First-principles data

1. orthorhombic MoReS<sub>4</sub> [Pmma, orthorhombic], nanosheet, 1 layer: PBE+D3(BJ) mean distance to the nearest neighbour 2.390 Å, height between the outermost atoms 3.312 Å, lattice constant a 3.096 Å, lattice constant b 5.484 Å
2. trigonal AlN<sub>2</sub>Ti [P3m1, trigonal], (11-20) surface plane, 4.7 Å film: GGA-PBEsol mean distance to the nearest neighbour 1.858 Å, distance between the film's outermost nuclei 3.210 Å, shortest distance between two atoms 1.818 Å
3. gamma-AlLiO<sub>2</sub>, (0 0 1) surface plane, 9.4 Å film: GGA-PBEsol mean distance to the nearest neighbour 1.767 Å, distance between the film's outermost nuclei 8.040 Å, shortest distance between two atoms 1.671 Å
4. In5P4As [I-4m2], (100) surface, 4.2 Å film: GGA-PBE mean distance to the nearest neighbour 2.526 Å, distance between the film's outermost nuclei 3.149 Å, shortest distance between two atoms 2.507 Å
5. InGa4P5 [Imm2], (100) surface, 4.0 Å film: GGA-PBE mean distance to the nearest neighbour 2.332 Å, distance between the film's outermost nuclei 2.666 Å, shortest distance between two atoms 2.307 Å
6. BiS<sub>4</sub>Sb<sub>3</sub>Te<sub>2</sub>, nanosheet: GGA-PBE mean distance to the nearest neighbour 2.705 Å, height between the outermost atoms 7.145 Å, lattice constant a 4.062 Å, lattice constant b 7.162 Å, mean distance from S to its 3 nearest neighbours 2.738 Å
7. tetragonal Al<sub>2</sub>NiRu [P4/mmm, tetragonal], (1 1 0) surface plane, 4.2 Å film: GGA-PBEsol mean distance to the nearest neighbour 2.467 Å, distance between the film's outermost nuclei 2.120 Å, shortest distance between two atoms 2.445 Å
8. monoclinic Ge<sub>2</sub>Sb<sub>2</sub>Te<sub>5</sub> [Cm, monoclinic], (0 1 0) surface plane, 12.0 Å film: GGA-PBEsol mean distance to the nearest neighbour 2.789 Å, distance between the film's outermost nuclei 9.758 Å, shortest distance between two atoms 2.726 Å
9. C<sub>3</sub>Ta<sub>2</sub>V, slab model of the (001) surface, about 14 Å thick ({110} on the underlying cubic axes), with Hf for the outermost Ta: GGA-PBE mean distance to the nearest neighbour 2.144 Å, height between the outermost atoms 12.40 Å, distance from a replaced site to the nearest atom of the rest of the film 2.167 Å
10. trigonal PdSeTe [P3m1, trigonal], (11-20) surface plane, 3.9 Å film: GGA-PBEsol mean distance to the nearest neighbour 2.516 Å, distance between the film's outermost nuclei 2.829 Å, shortest distance between two atoms 2.511 Å
11. TaVO5 [P21/m], (010) surface, 7.5 Å film: GGA-PBE mean distance to the nearest neighbour 1.765 Å, distance between the film's outermost nuclei 6.186 Å, shortest distance between two atoms 1.603 Å
12. monoclinic Ga<sub>5</sub>InTe<sub>6</sub> [Cm, monoclinic], nanosheet, 2 layers: r²SCAN+D3(BJ) mean distance to the nearest neighbour 2.575 Å, height between the outermost atoms 13.62 Å, mean spacing of the layers 8.578 Å
13. orthorhombic GePt, (1 0 0) surface plane, 11.5 Å film: GGA-PBEsol mean distance to the nearest neighbour 2.482 Å, distance between the film's outermost nuclei 10.63 Å, shortest distance between two atoms 2.439 Å
14. orthorhombic Mo<sub>2</sub>W [Fmmm, orthorhombic], (1 0 0) surface plane, 7.8 Å film: GGA-PBEsol mean distance to the nearest neighbour 2.599 Å, distance between the film's outermost nuclei 6.061 Å, shortest distance between two atoms 2.510 Å
15. orthorhombic CuSn<sub>4</sub> [Ccce, orthorhombic], (1 1 0) surface plane, 11.1 Å film: GGA-PBEsol mean distance to the nearest neighbour 2.655 Å, distance between the film's outermost nuclei 10.04 Å, shortest distance between two atoms 2.627 Å
16. orthorhombic HfNTi [Cmmm, orthorhombic], (0 1 0) surface plane, 3.7 Å film: GGA-PBEsol mean distance to the nearest neighbour 2.082 Å, distance between the film's outermost nuclei 2.838 Å, shortest distance between two atoms 2.056 Å